Simulation summary

r²SCAN run on ordered In₀.₂₅Al₀.₇₅As (space group P4̄3m), Hf_{Al}, ordered alloy finished: number of unpaired spins in charge state +1 = 0.0, number of unpaired spins in charge state 0 = 1
HSE06 on r²SCAN geometries run on amorphous Ga-Zn-O with Ga:Zn = 2:1, Zn atom (neighbours O at 1.92, 2.07, 2.08 and 2.11 Å; nearest metal Zn at 2.86 Å; 4.23 Å from the defect) at an O vacancy holding one H (charge 0; as H on metal; the missing O was bonded to 2 Ga and 1 Zn; nearest metals Zn at 1.7 Å, Ga at 2.1 Å, Ga at 2.5 Å, Ga at 3.0 Å and Ga at 3.2 Å) (remark: not checked against measurements; a learned potential made the glass; it may ionize in a larger cell; the isotropic part lacks core polarization; this form is never the stable one in HSE06) finished: A_iso(⁶⁷Zn) = 4.2 MHz, ⁶⁷Zn hyperfine principal value (smallest in magnitude) = 4.1 MHz, intermediate-magnitude ⁶⁷Zn A-tensor principal component = 4.1 MHz, principal ⁶⁷Zn hyperfine coupling constant of largest magnitude = 4.3 MHz
r²SCAN run on beta-silicon nitride, C_{N}-B_{Si} associate, N sublattice position coordinated by 3 Si atoms, mean separation 1.73 Å, total spin magnetization 0 μB (charge state +2), 1 μB (charge state +1) (remark: one charge would lose its carrier to a band) finished: mass-weighted displacement ΔQ between charge states +2 and +1 = 3.55 amu^½ Å, max. atomic displacement, +2/+1 = 0.52 Å
RPBE ΔSCF on r²SCAN+rVV10 geometries run on clean C54 TiSi₂(001) surface, N atom (bonded to 2 C and Zr) of intact adsorbed Zr(NMe2)4, surface concentration Γ = 0.64 nm⁻² (remark: not checked against measurements; the thin slab distorts; the surface is metastable, as it has a lower form; a bond of the surface opens; the hole is probably overscreened in this small cell; a charge-transfer final state, so the main line may lie higher) finished: N 1s XPS chemical shift vs. N bonded to 2 C and Zr in gas-phase Zr[N(CH3)2]4 (adsorbate-free surface work function added) = -0.93 eV
optB88-vdW//rev-vdW-DF2 run on the reaction AlH(CH3)2* → Al(CH3)2* + H* on Al/Sc-terminated Al3Sc(111) precovered with 5.2 I per nm², 1.16 nm² cell (remark: the same calculation in rev-vdW-DF2 missed its lab check on clean surfaces' barriers; the layer rearranges into a higher form than its reference, and a lower one may exist) finished: reverse reaction barrier with respect to separately adsorbed products = 0.32 eV
RPBE//rev-vdW-DF2 run on the reaction CH3CH(CH3)OH* → CH3CH(CH2)OH* + H* on Mo(110) precovered with 1.7 C6H6 per nm², 1.75 nm² cell (remark: the clean surface's cell may differ in width) finished: ΔEa,app (covered − clean), with gas-phase reference states = 0.60 eV
ωB97M-V//ωB97X-D3(BJ) run on the gas-phase protolysis Si(CH3)(NH2)3 + NH3 → Si(NH2)4 + CH4 finished: heat of reaction ΔH at 298 K = -72.8 kJ mol⁻¹, ΔGr at 1 bar and 100 °C = -61.3 kJ mol⁻¹, ΔGr at 1 bar and 200 °C = -58.3 kJ mol⁻¹, ΔGr at 1 bar and 300 °C = -55.3 kJ mol⁻¹, ΔGr at 1 bar and 400 °C = -52.2 kJ mol⁻¹
r²SCAN run on substitutionally Hg-doped Σ9 (221)[11̄0] symmetric tilt boundary in fcc Al, one Hg per 0.48 nm² of grain boundary, 0 K tensile test along the boundary normal without Poisson contraction, 80-site bicrystal, smallest width 5.6 Å, boundary separation 14 Å, strain referenced to the pristine bicrystal length, tensile positive (remark: a rearranged structure's, as it has already given way in part) finished: normal stress under 15% tensile strain = 6.9 GPa, normal stress under 18% tensile strain = 7.6 GPa
rev-vdW-DF2//r²SCAN+rVV10 run on MoCl₅ on bare wurtzite-structured ZnO(101̄0), non-dissociative adsorption, θ = 0.75 nm⁻² (remark: not checked against measurements; a bond of the surface opens) finished: E_ads (negative for stable adsorption) = -3.19 eV
PBEsol on r²SCAN geometries run on NbN (niobium mononitride) (space group P6̄m2), Ge_{N} (remark: not checked against measurements) finished: solution energy of Ge relative to bulk Ge and N₂ = 6.40 eV
PBEsol on rescaled r²SCAN geometries run on Pt₂Si (diplatinum silicide) (space group I4/mmm), free-standing 1.65 nm thick (101) film, 15 atomic layers, Pt termination top and bottom, bulk-truncated d12(Pt–Si) = 0.82 Å finished: g(EF), electronic density of states per atom at the Fermi level = 0.295 states/(eV atom)
ωB97M-V/SMD//B3LYP-D4 run on Al–O bond cleavage by HCl in the aluminum silicate cluster model Al(OH)₂(H₂O)-OSi(OH)₃ in aqueous solution, via initial addition of the incoming ligand to the metal, 1 M etchant as a preformed complex, 3 added explicit waters (remark: this method missed its lab check; includes the metal's uptake of water; the metal may hold too few waters; forms with a further bridge, which can be much lower, were left out) finished: electronic energy of the reactant complex relative to the isolated reactants = -117.0 kJ mol⁻¹
r²SCAN run on Mo₃Si (trimolybdenum silicide) (space group Pm3̄n), interstitial vanadium atom (remark: not checked against measurements) finished: E_sol(V) vs. bulk V = 6.32 eV
r²SCAN run on ZrN (space group Fm-3m), under a constant hydrostatic pressure of 8 GPa, in tension along [111], other stresses relaxed, stress and strain counted from the hydrostatic state (remark: past the first instability in r2SCAN) finished: ΔH at tensile strain ε = 22.5% = 582.6 meV per atom, ΔH at tensile strain ε = 25% = 710.2 meV per atom, ΔH at tensile strain ε = 27.5% = 847.4 meV per atom, ΔH at tensile strain ε = 30% = 993.3 meV per atom, ΔH at tensile strain ε = 32.5% = 1146.9 meV per atom, ΔH at tensile strain ε = 35% = 1307.4 meV per atom
r²SCAN+rVV10 run on surface-fluorinated monoclinic ZrO₂(1̄11) (F coverage: 18.0 atoms/nm²), ligand transfer F* + SiCl3(CH3) → Cl* + SiFCl2(CH3), which hands Cl to a top Zr atom (originally bonded to 5 F and 3 O), 1.33 nm² surface cell (remark: the starting site has a lower form; the surface is metastable, as it has a lower form) finished: ΔE_ZPE for the barrier measured from the adsorbed state = 0.00 eV, ΔZPE of the transition state relative to the separated reactants = 0.01 eV, ZPE correction to E_ads before reaction = 0.01 eV, zero-point vibrational energy correction to the overall reaction energy, separated reactants to separated products = 0.01 eV
CCSD(T)//ωB97X-D3(BJ) run on Cl atom elimination from HfCl₃(NCO) upon gas-phase electron capture to leave the HfCl₂(NCO)⁻ anion (remark: not checked against measurements) finished: 0 K thermochemical limit for the reaction = 3.75 eV
r²SCAN run on O dangling bond (backed by one Si) with added H near the interface of SiO2 on Si(110) (model 2), 3.6 Å deep in a-SiO₂, measured from interface 2 (remark: one site in one model; this method missed its lab check) finished: O-H bond length, charge state 0 = 0.963 Å, harmonic O-H stretch frequency at charge 0 = 3770 cm⁻¹, anharmonic ν(O-H), q = 0 = 3582 cm⁻¹, harmonic O–²H stretching frequency, charge state 0 = 2744 cm⁻¹, anharmonic O-D stretching frequency, charge state 0 = 2645 cm⁻¹
r²SCAN run on amorphous In-Zn-O with In:Zn = 5:1, In atom (bonded to 5 O at 2.06 to 2.29 Å), undefected host, quenched structure no. 4 (remark: such values missed their lab check, which had only other elements; a learned potential made the glass) finished: C_Q (e²qQ/h) of ¹¹⁵In = -204 MHz, asymmetry parameter of the nuclear quadrupole interaction = 0.61
RPBE run on S substituting for Al at the coincidence interface of IrAl(110) with O-terminated α-quartz SiO2(0001), one solute atom per 1.27 nm², matched at 10:6 surface cells, rotated by 0°, SiO2 strained by 1.4% and -0.6% (remark: not checked against measurements; an idealized interface, with no sites tried inside the SiO2; the partner has distorted; the solute relaxes over 1 Å off that site) finished: energy change on moving the solute from a substitutional site in bulk IrAl to the most stable segregation site = -2.58 eV
HISS run on H_i in a-In-Sn-O (In:Sn = 5:1), EF at CBM, ½H₂ as reference state, 155-atom structure no. 5 (remark: a learned potential made the glass; the activation energy is too high, to judge by measurements on In-Ga-Zn oxides) finished: formation energy of the most stable site plus percolation barrier for migration, charge +1 = 0.20 eV
r²SCAN+rVV10 on rev-vdW-DF2 geometries run on bare Ni(111), ordered monolayer of the thiol C12H26S (R-SH → RS* + ½ H2, R = dodecyl), 5.5 molecules per nm², 2 per cell (remark: this kind of calculation missed its lab check; such changes were mostly too negative; not fully relaxed) finished: work function shift ΔΦ on coating = -1.58 eV
HSE06 at r²SCAN's lattice run on HfO₂ (hafnia) (space group Pca2₁), Hᵢ-Ti_{Hf} associate, defect charge -2, C1 point symmetry finished: ⟨d(H–Hf)⟩ over 2 Hf neighbors of the defect H = 1.954 Å
ωB97X-D3(BJ) run on saddle point for the gas-phase GaF₃ + PH₃ → Ga(PH₂)F₂ + HF protonolysis reaction, singlet pathway finished: d(H–F) of the forming bond = 1.22 Å, Mayer bond order between the bond-forming H and F atoms = 0.38
rev-vdW-DF2//r²SCAN+rVV10 run on GaF3(01-12) at its fivefold site, reaction Ga* + 3 F* + N2H4(g) → Ga vacancy + GaF3(N2H4)(g) at a top Ga atom (originally bonded to 5 F), 2.01 nm² cell (remark: not checked against measurements) finished: total reaction energy per atom removed = 2.14 eV